Calculated properties

| formula | system | theory | remark | result |
|---|---|---|---|---|
| reaction SiH2Cl2* → SiHCl2* + H* on Si-terminated MnP-type RhSi(011) (axes b < a < c) precovered with 4.4 PF3 per nm² | slab cell with a surface area of 1.58 nm² | RPBE//rev-vdW-DF2 | - | reverse Ea relative to isolated adsorbed products 0.20 eV; transition-state energy referenced to the vapour-phase reactant 1.64 eV |
| chromium atom replacing aluminum at the Σ3 [1-10](111) symmetric tilt grain boundary in RhAl of CsCl type | solute coverage of one atom per 0.61 nm² | GGA-PBEsol | not checked against measurements | minimum segregation energy over all sites, relative to a substitutional site in bulk RhAl (negative if bound) 0.02 eV |